First-principles data

formula; system; functional; remark; result
methylated a-SiO₂ representing SiOCH, with surface densities of 2.8 nm⁻² for Si-CH₃ and 1.4 nm⁻² for OH; "reaction O-H* + MoCl5 → O-MoCl4* + HCl at a full inhibitor layer of bis(dimethylamino)dimethylsilane (bound by SiMe2(NMe2)2 + H* → SiC4H12N* + C2H7N; 0.7 per nm²), 1.45 nm² cell"; HSE06-D3(BJ)//r²SCAN+rVV10; "not checked against measurements; its electronic state is in doubt; one patch of a glass that a learned potential made; the adsorbed precursor is ionized, so this holds only at about one per cell; the slab may have a lower form"; activation barrier from the adsorbed state 2.60 eV
otherwise H-passivated Si(001)-2×1 surface; reaction Si2H6(g) → Si2H5* + H* (dissociative adsorption) at the two atoms of one dimer (bare Si and bare Si), 2.36 nm² cell; r²SCAN+rVV10; this method missed its lab check on barriers; "activation energy from the adsorbed state 0.14 eV; TS energy vs. separated reactants -0.32 eV; backward reaction barrier 2.21 eV; max(E_j − E_i) over all states i and later states j of the reaction path 0.14 eV"